Calculated properties

At the optB88-vdW//rev-vdW-DF2 level, Zn–F bond cleavage in adsorbed ZnF on Ir(111), leaving Zn* and F* (remark: this method puts whole depositions too far uphill) shows a ΔrE for separately adsorbed species of 0.74 eV. According to LAK on r2SCAN geometries, an O atom (bonded to 2 In and 2 Zn; 3.08 Å from the defect) at an O vacancy (charge +2; the missing O was bonded to 1 In, 1 Ga and 1 Zn; nearest metals Zn at 2.1 Å, Ga at 2.4 Å, In at 2.5 Å, In at 3.0 Å and Zn at 3.0 Å) in amorphous oxide with a metal composition of In:Ga:Zn = 4:2:3 (remark: such values missed their lab check; a learned potential made the glass; the sign means little, as η is near 1) has a ¹⁷O quadrupole coupling constant (C_Q) of -2.72 MHz. According to HSE06 on r2SCAN geometries, an In atom (bonded to 6 O; 3.66 Å from the defect) at interstitial H (charge -1; as H on metal; nearest metals In at 1.8 Å, In at 2.0 Å, Ga at 3.3 Å, Ga at 3.4 Å and Ga at 3.5 Å) in amorphous InGaO_x (In/Ga = 3/1) (remark: such values missed their lab check, which had only other elements; a learned potential made the glass; usually not the lowest form at this charge; includes a lasting rearrangement of the glass) has a nuclear quadrupole interaction constant C_Q(¹¹⁵In) of 199 MHz. According to rev-vdW-DF2 on r2SCAN+rVV10 geometries, the reaction Si-O + HCl → Si-Cl + H-O of one molecule with one Si-O bond in amorphous silicon oxycarbide with 9% C and no H (modelled as Si42C10O64) (at one 1.7 Å bond picked for a low transition state, with the attacked Si bonded to 3 O and 1 C, and the leaving O to 2 Si at an angle of 125° to the bond) (remark: barely checked against measurements; the glass is a bond-switching model; probably about 0.2 eV too low, to judge by coupled cluster on molecules) has a transition state energy ETS (referenced to the free gas and pristine glass) of 0.37 eV and an E_act with respect to the molecule's most favorable state next to the bond of 0.85 eV.